Calculated properties

With r2SCAN, we obtain for ordered Mg0.5Zn0.5Ir [No. 12] a ⟨q_Bader⟩(Mg) of 1.60 e, a ⟨q_Bader⟩(Ir) of -0.95 e and a ⟨q_Bader⟩(Zn) of 0.31 e.